crystal & symmetry & case & theory & remark & result & experimental value \\
\hline
Cu$_{4}$O$_{5}$Sn & I4/m, no. 87 & - & r2SCAN & - & crystallographic density D$_{x}$ 7.005 g/cc; average nearest-neighbor distance 2.046 Å; unit-cell parameter a 7.262 Å; unit-cell parameter c 4.071 Å; mean distance between the copper site and the 6 closest atoms 2.265 Å & - \\
Cd$_{2}$Hg$_{2}$KSb$_{3}$ & R-3m, no. 166 & at the lattice parameters of KCd$_{2}$Hg$_{2}$As$_{3}$ & SCAN+rVV10 & - & electronic density of states near the Fermi level (within about 0.2 eV) 0.146 states/eV per atom & - \\
CoBi2O6 & P-31m & - & r2SCAN & - & bulk modulus 130 GPa & - \\
ordered RbTe$_{0.75}$Se$_{0.25}$ & Pm, no. 6 & ε$_{biax}$ = -1.5% in the (001) plane & WC & - & calculated E$_{g}$ 0.72 eV & - \\
As$_{3}$GaIn$_{2}$ & C2/m, no. 12 & - & SevenNet-0 (machine-learned potential) & doubtful: this method may have relaxed the cell to another structure than the given one & atomic volume 23.4 Å³ per atom & - \\
ordered La$_{3}$Ga$_{0.75}$Al$_{0.25}$ & P4/mmm, no. 123 & - & LDA & - & electronic density of states near the Fermi level (within about 0.4 eV) 1.096 states/eV per atom & - \\
AgHfTi & P4/mmm, no. 123 & - & WC & doubtful: it includes the strain energy of another functional's geometry & energy per atom referenced to the I4mm structure 3.65 meV per atom & - \\
Ni$_{5}$Pt$_{4}$ & I4/mmm, no. 139 & ε$_{biax}$ = -0.8% in the (001) plane & PBEsol+DMFT & - & largest local d moment surviving at long times in the paramagnet 0.340 μB; largest instantaneous d-electron local moment 1.060 μB; mass enhancement m*/m 1.729 & - \\
Zn4SnGeO8 & C2/m & - & PBEsol & doubtful & orientationally averaged effective hole mass (harmonic average) 2.453 m₀ & - \\
C$_{4}$H$_{16}$Cl$_{4}$FeN$_{2}$ & P2$_{1}$/c, no. 14 & pressure: 1.5 GPa & SevenNet-l3i5+D3(BJ) (machine-learned potential) & without LO-TO splitting & top zone-centre optical mode 3206 cm^-1 & - \\
Na2TeF6 & P312 & - & HSE06 & - & energy at which optical absorption first reaches 10 per micrometre 5.158 eV; R(589 nm) 5.004 %; refractive index at 589 nm 1.576; extinction coefficient at 589 nm 0.000; refractive index at 193 nm 2.102; extinction coefficient at 193 nm 1.082 & - \\
MnSn$_{2}$Zr$_{6}$ & P-62m, no. 189 & - & r2SCAN & - & ΔE$_{f}$ -0.36 eV per atom & - \\
MnO$_{4}$Ti & P2$_{1}$/c, no. 14 & ε$_{biax}$ = -2% in the (001) plane & PBEsol+DMFT & - & largest local d moment surviving at long times in the paramagnet 2.916 μB; largest instantaneous d-electron local moment 3.123 μB & - \\
LaAg5Se4 & C2/m & - & r2SCAN & - & atomic volume 24.6 Å³ per atom & - \\
Ca2Ti2SnO8 & C2/m & - & MACE-MPA-0+D3(BJ) (machine-learned potential) & - & lowest zone-centre optic mode frequency (negative when imaginary) 42.82 cm^-1 & - \\
CdZnSnSe4 & I-4 & - & PET-OMat-S (machine-learned potential) & - & lowest zone-centre optic mode frequency (negative when imaginary) 56.24 cm^-1 & - \\
C$_{10}$H$_{2}$F$_{4}$O$_{2}$S & P-1, no. 2 & pressure: 4 GPa & evGW@r2SCAN & - & calculated E$_{g}$ 5.91 eV & - \\
Nb5WCr4 & P4/mmm & - & PET-OMat-S (machine-learned potential) & - & C$_{44}$ 23.03 GPa; Hill-averaged Poisson ratio 0.404; longitudinal acoustic velocity (polycrystalline average) 5.307 km s⁻¹; polycrystalline shear wave velocity 2.127 km s⁻¹; Debye temperature Θ$_{D}$ from the average sound velocity 288.1 K & - \\
C$_{9}$H$_{11}$ClN$_{2}$O & P-1, no. 2 & pressure: 2 GPa & HSE06+D3 & - & calculated E$_{g}$ (direct) 3.589 eV & - \\
Cu$_{3}$Ti$_{4}$W & P4/mmm, no. 123 & ε$_{biax}$ = -1.5% in the (100) plane & PBEsol & - & magnetic moment per atom 0.22 μB per atom & - \\
C$_{4}$Cl$_{3}$CoGeO$_{4}$ & R3, no. 146 & - & rev-vdW-DF2 & - & atomic volume 19.4 Å³ per atom & - \\
Br$_{4}$Cs$_{2}$F$_{2}$Sn & C2/m, no. 12 & - & HSE06 & - & calculated E$_{g}$ (direct) 3.764 eV & - \\
CoCu$_{4}$Hf & F-43m, no. 216 & - & MS1 & - & magnetic moment per atom 0.25 μB per atom & - \\
potarite (HgPd) & - & +3% [100]/[001] shear strain & LDA (VWN) & - & electronic density of states near the Fermi level (within about 0.2 eV) 0.275 states/eV per atom; avg. Fermi velocity v$_{F}$ 9.718 10⁵ m/s & - \\
AuC$_{2}$Na & P4/mmm, no. 123 & ε$_{biax}$ = -1% in the (001) plane & HSE06 & - & unit-cell parameter a 3.756 Å; unit-cell parameter c 5.210 Å; crystallographic density D$_{x}$ 5.513 g/cc; average nearest-neighbor distance 1.796 Å; distance from gold to the closest atom in its first coordination shell 1.988 Å; maximum first-shell bond length around gold 1.988 Å & - \\
Al$_{2}$CdTe$_{4}$ & P-42m, no. 111 & at the lattice parameters of ZnAl$_{2}$Te$_{4}$ & HSE06 & - & average nearest-neighbor distance 2.643 Å; mean distance between the cadmium site and the 4 closest atoms 2.769 Å & - \\
Li$_{4}$O$_{4}$Pt & I4/m, no. 87 & - & HISS & doubtful: it relaxed to a cell whose proportions differ from the given one's by over 8% & bulk modulus 73 GPa & - \\
CCuNb$_{2}$S$_{2}$ & P3m1, no. 156 & - & SevenNet-0 (machine-learned potential) & - & bulk modulus 151 GPa & - \\
kyanite (Al$_{2}$O$_{5}$Si) & - & [010] axis strained by +3%, remaining dimensions unchanged & PBEsol & - & calculated E$_{g}$ (direct) 5.324 eV & unstrained Al2O5Si (kyanite, P-1): band gap 9.4 eV (300 K, normal-incidence specular reflectance) \\
Ir2Co5 & R-3m & - & PBEsol & doubtful & electronic density of states near the Fermi level (within about 0.2 eV) 1.350 states/eV per atom & - \\
Cu$_{8}$Mo & I4/mmm, no. 139 & - & PBEsol & - & calculated E$_{g}$ 0.00 eV & - \\
Ba$_{2}$O$_{5}$Tl$_{2}$ & Ima2, no. 46 & - & PBEsol+D3 & doubtful: it includes the strain energy of another functional's geometry & ΔE$_{f}$ -1.77 eV per atom & - \\